r2SCAN meta-GGA gives RhSi2 (Fm-3m) (on the lattice of RhGe2) a bulk modulus of 90 GPa.